crystal & space group & system & functional & remark & result \\
\hline
CoFCl & P2$_1$/m, #11 & 2D form, 1 monolayer & rVV10 & - & net magnetic moment 1.00 μB per atom \\
Ag4In2SbAsSe8 & Cm & - & PET-MAD-S 1.6 (machine-learned potential) & - & highest zone-centre vibration of the computed cell 251.4 cm⁻¹; energy of mixing from Ag2InSbSe4 and Ag2InAsSe4 in the Aem2 structure 0.676 meV/atom \\
Ni$_4$CuIn & F-43m, #216 & neutral vacant Ni site ($\mathrm{Va_{Ni}}$), cell size N$_{atoms}$ = 24 & TASK & - & density of states within about 0.4 eV of the Fermi level 0.793 states/eV per atom; spin polarisation near the Fermi level -44.81 %; net spin moment of the cell 6.737 μB; largest spin moment on one atom 0.568 μB \\
ZrOTe & Cmc2$_1$, #36 & - & r2SCAN+D3(BJ) & - & volume 19.6 Å³ per atom \\
Pb$_3$SeTe$_2$ & Immm, #71 & Cl atom occupying a Te lattice site ($\mathrm{Cl_{Te}}$), 10% Cl doping & rMGGAC & - & calculated gap between filled and empty levels 0.000 eV \\
Y$_2$PdGa(110) & P4/mmm, #123 & 9.9 Å thick film & HISS & - & work function 3.43 eV \\
ordered HgSn$_{0.5}$Si$_{0.5}$P$_2$ & I-4, #82 & Te atom occupying a P lattice site ($\mathrm{Te_{P}}$), 1 of 16 replaced & HSE & doubtful & substitution energy 1.14 eV \\
ordered AlP$_{0.5}$As$_{0.5}$(11-20) & P-6m2, #187 & 10.9 Å thick film & MVS & - & work function 5.88 eV \\
MnGaSi(101) & I4/mmm, #139 & 8.7 Å thick film & r²SCAN & doubtful & net magnetic moment 0.35 μB per atom \\
ordered CdSe$_{0.75}$Te$_{0.25}$(11-20) & R3m, #160 & 8.7 Å thick film & PET-OMat-S (machine-learned potential) & - & surface energy 0.22 J/m² \\
Cr$_5$Fe$_3$(010) & Cmmm, #65 & 9.9 Å thick film & GGA-PBEsol & doubtful & surface energy 3.31 J/m² \\
Hg$_3$Zn$_3$SeTe$_5$ & Pm, #6 & neutral vacant Hg site ($\mathrm{Va_{Hg}}$) (site 2 of 3), cell size N$_{atoms}$ = 24 & HSE & - & calculated widest gap near the Fermi level 0.824 eV; calculated gap between filled and empty levels 0.000 eV \\
ScInGaN3 & P-3m1 & Si substituting for N (next to 3 Ga and 3 In), 1 in 24 & r2SCAN+D3(BJ)-ATM & doubtful & net spin moment of the cell 0.375 μB; largest spin moment on one atom 0.079 μB \\
ordered In$_{0.625}$Ga$_{0.375}$ & Fmmm, #69 & - & HSE & doubtful: the cell and its end members may not have kept one structure & energy of mixing from In and Ga in the I4/mmm structure 35.75 meV/atom \\
rutile VO$_2$ & P4$_2$/mnm, #136 & Lu atom occupying a vanadium lattice site ($\mathrm{Lu_{V}}$), 1 of 8 replaced & HSE & - & net spin moment of the cell 6 μB; largest spin moment on one atom 1.070 μB \\
Sr$_3$Pd$_2$Sn$_3$ & C2/m, #12 & - & r²SCAN & - & bulk modulus 43 GPa \\
Sr$_3$InAlSi$_2$(010) & Imm2, #44 & 11.9 Å thick film & r2SCAN+SOC & doubtful: it includes the strain energy of another functional's geometry & surface energy 0.88 J/m² \\
In$_2$Sb$_4$Te$_9$ & Cm, #8 & - & HLE17 & - & calculated smallest direct gap 0.678 eV \\
Rh$_2$Cu$_5$ & P-1, #2 & Pt atom occupying a Cu lattice site ($\mathrm{Pt_{Cu}}$) (next to 8 Cu and 4 Rh), 1 of 20 replaced & GGA-PBEsol & - & substitution energy -0.26 eV \\
half-Heusler TiPtGe & F-43m, #216 & Bi atom occupying a Pt lattice site ($\mathrm{Bi_{Pt}}$), 25% Bi doping & DFT-LDA & - & net spin moment of the cell 3.062 μB; largest spin moment on one atom 0.479 μB \\
Ag$_4$Al$_5$(010) & P-1, #2 & 8.5 Å thick film & r²SCAN & - & density of states within about 0.2 eV of the Fermi level 0.268 states/eV per atom \\
ordered CdS$_{0.4}$Se$_{0.6}$ & C2, #5 & - & HSE & - & lattice constant a 13.49 Å; lattice constant b 6.040 Å; lattice constant c 9.545 Å \\
BaPt2As2 & I4/mmm & (100) surface, 8.9 Å film & HSE & - & calculated band gap 0.00 eV \\
BaOsFeO$_6$ & P312, #149 & neutral Os self-interstitial ($\mathrm{Os_{i}}$), cell size N$_{atoms}$ = 27 & r2SCAN+rVV10 & doubtful & density of states within about 0.4 eV of the Fermi level 0.223 states/eV per atom; spin polarisation near the Fermi level 13.45 %; net spin moment of the cell 12 μB; largest spin moment on one atom 3.751 μB \\
Y$_3$Pt$_2$Au$_3$ & P31m, #157 & Zr atom occupying an Y lattice site ($\mathrm{Zr_{Y}}$), 1 of 9 replaced & r²SCAN & - & substitution energy 0.77 eV \\
Cu$_3$Si & P6$_3$/mmc, #194 & - & r²SCAN & - & lattice constant a 5.139 Å; lattice constant c 4.077 Å; density 7.792 g/cm³; mean distance to the nearest neighbour 2.514 Å; shortest distance between two atoms 2.514 Å \\
TiMnCoPt & F-43m, #216 & - & optPBE-vdW & - & density of states within about 0.4 eV of the Fermi level 0.922 states/eV per atom; spin polarisation near the Fermi level -14.06 %; largest spin moment on one atom 3.501 μB \\
NbNi$_2$ & P6$_3$/mmc, #194 & - & DFT-LDA & - & density of states within about 0.4 eV of the Fermi level 1.357 states/eV per atom \\
LaCu2O4 & I41/a & neutral La vacancy, 28-atom cell & HSEsol & - & net spin moment of the cell 1 μB; largest spin moment on one atom 0.288 μB \\
Au2Ag3Cu2 & Cmmm & (100) surface, 10.2 Å film & GGA-PBEsol & - & density of states within about 0.2 eV of the Fermi level 0.319 states/eV per atom \\
YInI$_6$ & - & 2D form & HSE & - & ionization potential 7.21 eV \\
Fe2Pd3Ni & C2/m & (100) surface, 15.8 Å film & BEEF-vdW & - & work function 4.54 eV \\